Simulation summary

Calculations on an O atom (bonded to 1 In and 2 Ga; 2.61 Å from the defect) at an O vacancy holding one H (charge -1; as H on metal; the missing O was bonded to 2 In and 2 Zn; nearest metals Zn at 1.7 Å, Zn at 1.9 Å, In at 2.7 Å, In at 2.7 Å and Ga at 3.2 Å) in a-InGaZnO$_4$ obtained at a quenching rate of 270 K ps⁻¹ with r2SCAN (remark: such values missed their lab check; a learned potential made the glass; metals trap two of the electrons, and in HSE06 such forms are almost never as stable as charge +1; includes a lasting rearrangement of the glass) yield a quadrupole coupling C_Q of ¹⁷O of 4.70 MHz and a field-gradient asymmetry η of 0.22.